We ran optB88-vdW//rev-vdW-DF2 on the reaction CH2CHCH(CH2)O* → CH2CCH(CH2)O* + H* on Ir(100) (remark: not checked against measurements) and found that its ΔE of reaction with adsorbates at infinite separation is -0.01 eV. We ran r²SCAN+rVV10 on the reaction Si-O + H2 → Si-H + H-O of one molecule with one Si-O bond in SiOₓ (amorphous, x = 1.75, cell formula Si40O70) (for a single 1.65 Å bond selected for its low transition-state energy, attacked Si coordinated by 2 O and 2 Si, leaving O by 2 Si, Si–O–Si angle 146°) (remark: this method missed its lab check on reaction energies; the glass is a bond-switching model) and found that its ΔE_rxn (vs. free molecule + empty glass, negative = favourable) is 1.18 eV. We ran rev-vdW-DF2 on the surface reaction CH3CH2OH(ads) + Br(ads) → CH3CH2O(ads) + HBr(ads) on Mo(110) bearing 5.3 preadsorbed Br per nm² (surface cell area 1.12 nm²) (remark: not checked against measurements; the layer rearranges into a higher form than its reference, and a lower one may exist) and found that its ΔE of reaction with adsorbates at infinite separation is 0.81 eV. When the reaction AlH2* → AlH* + H* on Al-terminated NiAl(100) is calculated with r²SCAN+rVV10//rev-vdW-DF2 (remark: this method puts whole depositions too far uphill), the ΔE of reaction with adsorbates at infinite separation is -0.25 eV. When the decomposition of SiH4* to SiH3* + H* over silicon-terminated tetragonal WSi2(112) with preadsorbed oxygen (14.5 atoms/nm²) (surface cell area 1.24 nm²) is calculated with optB88-vdW//rev-vdW-DF2 (remark: not checked against measurements; the surface itself rearranges; the layer rearranges into a lower form than its reference; the layer has a lower arrangement that the search missed; may include a further rebuilding of the surface), the ΔE of reaction with adsorbates at infinite separation is 0.13 eV. When the etch step (*N)3Si(NH2) + HF(g) + NH3(g) → (*N)3SiF + NH3(g) + NH3(g) (HF replacing NH2, with NH3 as the proton's relay) on amorphous Si3N4 with NH2 and NH surface densities of 4.3 and 4.3 nm⁻² (four-coordinate Si site, Si-N = 1.73/1.73/1.79/1.79 Å in the initial state, 1.73 Å bond dissociates, 1.16 nm² periodic cell) is calculated with HSE06-D3(BJ)//r²SCAN+rVV10 (remark: not checked against measurements; its edge-sharing tetrahedra may be unusually reactive; one patch of a glass that a learned potential made; one site of one small amorphous model; the surface is metastable, as it has a lower form), the ΔE_rxn with reactants and products at infinite separation is -0.97 eV, the energy of reaction from infinitely separated reactants to surface-bound products prior to desorption is -1.63 eV and the ΔE_des for removal of both gas-phase products is 0.66 eV. When the reaction NiCl2* + Si* → NiCl* + SiCl* on Si-terminated NiSi2(111) precovered with 15.6 Si per nm² (1.15 nm² cell) is calculated with optB88-vdW//rev-vdW-DF2 (remark: this method puts whole depositions too far uphill; an adsorbed state may be short-lived; it may split as it lands; the surface itself rearranges), the ΔE of reaction with adsorbates at infinite separation is -0.59 eV. When the reaction O-H* + O-GeMe3* → (O)2GeMe2* + CH4 (later ligand exchange; following O-H* + GeMe4 → O-GeMe3* + CH4; the grafted Ge is bonded to one O of the surface) on OH-terminated amorphous SiO2 (4.1 OH nm⁻²) (1.45 nm² supercell) is calculated with RPBE//r²SCAN+rVV10 (remark: not checked against measurements; one patch of a glass that a learned potential made), the energy of reaction including desorption of the gaseous product is -0.41 eV, the surface reaction energy before desorption of the gaseous product is -0.34 eV and the energy change on desorption of the product molecule (adsorbed → gas) is -0.07 eV. When the dissociation step AlH(N(CH3)3)(ad) → AlH(ad) + N(CH3)3(ad) on the Al-terminated Ni2Al3(10-11) slab is calculated with RPBE//rev-vdW-DF2 (remark: this method puts whole depositions too far uphill), the ΔE of reaction with adsorbates at infinite separation is 0.04 eV. When the reaction TiCpCl3* + Si* → TiCpCl2* + SiCl* on Si/Ti-terminated Ti5Si3(0001) is calculated with RPBE//rev-vdW-DF2 (remark: this method puts whole depositions too far uphill; the program warned about an electronic state; an adsorbate's ring lies on the surface, and has nearly left its metal), the ΔE of reaction with adsorbates at infinite separation is -0.52 eV. When the etch step (*Ge)GeF3 + Cl2(g) → *GeCl + GeClF3(g) (Cl2 breaking the last Ge-Ge back bond; once the site has reacted with 2 F2) on Ge(110), with one F on each top Ge atom (1.36 nm² cell) is calculated with RPBE//r²SCAN+rVV10 (remark: not checked against measurements), the ΔE (separated reactants → separated products) is -3.40 eV. We ran rev-vdW-DF2 on the reaction cyclo[CCHCHCHCHCH]* → cyclo[CCCHCHCHCH]* + H* on Rh(100) (remark: not checked against measurements) and found that its ΔE of reaction with adsorbates at infinite separation is -0.05 eV. When the reaction Ta(N(CH3)2)4(NH3)* → Ta(N(CH3)2)4(NH2)* + H* on N-terminated ε-TaN(10-11) is calculated with RPBE//rev-vdW-DF2 (remark: this method puts whole depositions too far uphill), the ΔE of reaction with adsorbates at infinite separation is -1.49 eV. We ran RPBE//rev-vdW-DF2 on the surface reaction CH2NH_ads → CH2_ads + NH_ads at the Al/Ru-terminated (110) surface of RuAl (remark: not checked against measurements) and found that its ΔE of reaction with adsorbates at infinite separation is -0.34 eV. We ran optB88-vdW//rev-vdW-DF2 on CCCHCCF(ads) → CCCHCC(ads) + F(ads) on Al/Cu-terminated θ-CuAl2(101) (remark: not checked against measurements) and found that its ΔE of reaction with adsorbates at infinite separation is -1.81 eV. When the reaction SiH3Cl* → SiH2Cl* + H* on Si-terminated Mo3Si(110) precovered with 8.9 Si per nm² (1.35 nm² cell) is calculated with r²SCAN+rVV10//rev-vdW-DF2 (remark: not checked against measurements), the ΔE of reaction with adsorbates at infinite separation is -1.09 eV.